Calculated properties

* gas-phase dissociative ionization e⁻ + NiH(dmap) → Ni(dmap)⁺ + H + 2 e⁻, dmap: 1-dimethylamino-2-propoxo: PBE0-D3(BJ)//ωB97X-D3(BJ) (remark: not checked against measurements) thermodynamic threshold energy at 0 K 9.07 eV
* Lu adatom on Al/Lu-terminated C15 Al2Lu(110), non-reconstructed surface, lowest-γ termination: PBEsol + transition-state theory with r2SCAN vibrations (remark: the same calculation in r2SCAN missed its lab check on pure metals' adatoms; its lowest form is Lu on Al's site plus Al adatom; a lower path may exist; this ideal face wouldn't be stable in equilibrium) log10 D of the defect itself, not weighted by its concentration, in cm²/s at 300 °C across [-110] -19.3, decimal logarithm of the thickness-weighted surface mass diffusivity δD in cm³/s at 100 °C, across [-110], in the stoichiometric crystal -43.9, decimal logarithm of the thickness-weighted surface mass diffusivity δD in cm³/s at 300 °C, across [-110], in the stoichiometric crystal -31.6, decimal logarithm of the thickness-weighted surface mass diffusivity δD in cm³/s at 400 °C, across [-110], in the stoichiometric crystal -28.2
* elementary step CH<sub>3</sub>CH* + * → CH<sub>3</sub>C* + H* on Mo(111): rev-vdW-DF2 (remark: this method missed its lab check) activation energy from the adsorbed reactant 0.19 eV
* Si–Si oxidation by HO<sub>2</sub>⁻(aq) in silicon modeled as the SiHF<sub>2</sub>-SiH<sub>3</sub> cluster, pathway other than the lowest located, oxidation via two or more elementary steps, 3 additional waters treated explicitly, 1 molar etchant: ωB97M-V/SMD//B3LYP-D4 (remark: this method missed its lab check; rough, as a constrained structure stands in for a saddle) ΔG‡(25 °C, largest rise from reactants or any earlier minimum) 74.0 kJ/mol
* Si–Ge bond oxidation in SiHF<sub>2</sub>-GeH<sub>3</sub> (SiGe model cluster) by aqueous HO<sub>2</sub>⁻, 1 M etchant, +3 explicit H2O, multi-step oxidation: PBE0-D3(BJ)/SMD//B3LYP-D4 (remark: this method missed its lab check; no saddle was found, so a constrained structure stands in for it; in ωB97M-V/SMD it lies below a neighboring minimum, so is no barrier from that side) activation free energy from the separated reactants to the first transition state (Si–O bond formation) at 25 °C 20.4 kJ/mol
* diamond cubic Si in Fd-3m, vacancy of Si next to interstitial F, charge -1, spin 1, about C3v symmetry, nucleus: Si with 3 Si at 2.33 to 2.36 Å, with the most spin, mean of 3 alike: r2SCAN on HSE06 geometries Voronoi atomic spin population ρ 0.365 electrons
* melt-quenched amorphous InGaZnO<sub>4</sub> (quench rate 270 K/ps), O atom (bonded to 2 In, 1 Ga and 1 Zn; 3.64 Å from the defect) (the higher in coupling of 2 such) at interstitial H (charge -1; as a hydroxyl; nearest metals Zn at 2.5 Å, Ga at 2.8 Å, In at 2.9 Å, Zn at 3.0 Å and Ga at 3.1 Å): LAK on r2SCAN geometries (remark: such values missed their lab check; a learned potential made the glass; metals trap two of the electrons, and in HSE06 such forms are almost never as stable as charge +1; includes a lasting rearrangement of the glass) ¹⁷O quadrupolar coupling constant C_Q 4.14 MHz
* reaction Pt(MeCp)* + H* → Pt* + MeCpH* on Si-terminated PtSi(011) (axes b < a < c), MeCpH: 1-methylcyclopentadiene: rev-vdW-DF2 (remark: this method missed its lab check; the saddle is only one stage's, and another may be higher; DFT didn't follow the whole path; the saddle is mainly another motion than the bond's breaking) E<sub>TS</sub> − E<sub>IS</sub>, with the reactants adsorbed separately as the initial state 1.70 eV
* hexagonal La<sub>2</sub>O<sub>3</sub> in P-3m1, point defect Ce<sub>La</sub>: DFT-HSE06 (remark: not checked against measurements) emission linewidth at 300 K for hole capture by the 0 charge state 0.71 eV
* Al<sub>0.75</sub>Sc<sub>0.25</sub>N in the wurtzite structure with 4.17% of its cations and 4.17% of its nitrogen atoms removed to form compensating vacancies, σ = 0, monodomain, single SQS configuration, Al<sub>34</sub>Sc<sub>12</sub>N<sub>46</sub>: DFT-PBEsol d<sub>33</sub> 33.7 pm/V, d<sub>31</sub> -10.3 pm/V, d<sub>15</sub> -2.0 pm/V, film piezoelectric modulus d33,f under substrate clamping, along c 19.21 pm/V
* the gas-phase dissociative electron attachment e⁻ + CuF(NH2) → Cu(NH2)⁻ + F: r2SCAN-D4//ωB97X-D3(BJ) (remark: not checked against measurements; the double hybrid and the other functionals disagree) thermodynamic threshold energy at 0 K 3.86 eV
* second intermediate in the cleavage of the Si–Ge bond of the SiGe cluster model SiH<sub>2</sub>F-GeH<sub>3</sub> by OH⁻ in aqueous solution, 3 further explicit waters, etchant at 1 mol/L, associative path; at this point: with the bond broken and a new group on the center: B3LYP-D4/C-PCM interatomic distance r(Si-Ge) for the bond to the departing group 4.399 angstrom, new Si–O bond length 1.619 angstrom, angle between the newly bound group and the leaving group at the reaction center 91 deg